DFT results

compound  space group  case  theory  remark  result
RuIn3  P42/mnm  (111) surface  r2SCAN  may be polar  E_surf 1.09 J m⁻²
SnAsTe3  R3m, rhombohedral  -  PBEsol  -  electrical resistivity due to phonon scattering at room temperature along the least resistive direction 39.45 μΩ·cm; ρ_max/ρ_min over crystal directions 1.07; resistivity due to phonon scattering at 77 K, calculated with Ziman's formula 8.97 μΩ·cm; phonon-limited temperature coefficient of resistivity α (300 K) 0.342 % per K; Drude relaxation time at room temperature 5.5 fs; plasma frequency (PBEsol) 4.64 eV
scheelite-type BaMoO4  I4_1/a, tetragonal  -  Boltzmann equation in r²SCAN  -  ratio of coherence conductivity κc to total lattice thermal conductivity κL at room temperature (BTE with the r2SCAN functional) 8.92 %; ratio of maximum to minimum directional lattice thermal conductivity at room temperature from the Boltzmann transport equation with the r2SCAN functional 1.24; minimum principal component of κph(300 K) from the BTE at the r²SCAN level 2.23 W m⁻¹ K⁻¹; ⟨Γ/ω⟩ (phonon BTE, r2SCAN, 300 K) 2.36 %; r²SCAN-calculated mean κph at room temperature 2.6 W m⁻¹ K⁻¹
Sc2AsTe  R-3m, rhombohedral  -  r²SCAN+rVV10  -  E_f -1.53 eV atom⁻¹
Bi4InTe7  P-3m1  -  r²SCAN+rVV10, from the optical spectrum  -  ωp,intra 1.13 eV
La3BiO6  P21/c  (11-2) surface  r2SCAN  -  E_surf 0.66 J m⁻²
Ca3PbSe4  Pmmm, orthorhombic  -  r2SCAN  -  B0 52 GPa
Dy2Rh12As7  P-3  -  r2SCAN  -  theoretical density 10.50 g cm⁻³; formation energy with respect to competing phases 9 meV/atom; Fermi-level density of states 0.67 per eV per atom
AgGaSnS4  I-4, tetragonal  -  r²SCAN+rVV10  -  max. principal κL (300 K, BTE, r2SCAN) 2.63 W m⁻¹ K⁻¹
perovskite TmCrO3  -  -  r²SCAN+U  -  E_f -3.29 eV atom⁻¹
AgInTeSe  Cc, monoclinic  -  r²SCAN+rVV10  -  theoretical band gap Eg 0.44 eV
Cu2Cr3TiSe8  R-3m  -  r2SCAN  -  average interband ε2 from 800 to 2500 nm 8.9; average 700–1350 nm optical absorption per particle volume for a small spherical nanoparticle in water 5.0 μm² per μm³; average 400–700 nm optical absorption per particle volume for a small spherical nanoparticle in water 13.2 μm² per μm³